Simulation summary

formula, system, functional, remark, mean N-Cu ICOHP for added N bonded to 4 Cu [eV], "mean ICOBI per N–Cu bond, added N with 4 Cu neighbours"
"Cu(110) slab, initially bare, with N surface coverage of 8.4 atoms per square nanometre", 0.72 nm² surface cell, r²SCAN+rVV10, "a rebuilt layer, which a real surface needn't reach; from a provisional projection", -3.46, 0.45